First-principles data

r2SCAN gives Y4AuSe2S (P2/m) an enthalpy of formation of -1.80 eV per atom. r2SCAN gives ZrCuAuIn (F-43m) an enthalpy of formation of -0.38 eV per atom. r2SCAN gives MnNi2AuN (P4/mmm) an enthalpy of formation of -0.27 eV per atom. r2SCAN gives AmSiBO5 (P31) an enthalpy of formation of -3.04 eV per atom. r2SCAN gives TaNbVW (Pmmm) an enthalpy of formation of -0.04 eV per atom. r2SCAN+rVV10 predicts that Ag3CuCl4 (I-42m) has an enthalpy of formation of -0.60 eV per atom. r2SCAN predicts that Ho2Ru3Ge5 (Ibam) has an enthalpy of formation of -0.68 eV per atom. r2SCAN gives Mn2GaN (P63/mmc) an enthalpy of formation of -0.42 eV per atom. r2SCAN predicts that AcBiO4 (I41/a) has an enthalpy of formation of -2.14 eV per atom. When Ni(NO3)2 (phase not stated) is measured, the formation enthalpy is -99.2 kcal/mol (298 K). r2SCAN+U gives Ni(NO3)2 (Pa-3) an enthalpy of formation of -0.60 eV per atom. r2SCAN gives K2RaAm2O7 (I4/mmm) an enthalpy of formation of -2.52 eV per atom. r2SCAN gives Nb2VGe6 (C222) an enthalpy of formation of -0.25 eV per atom.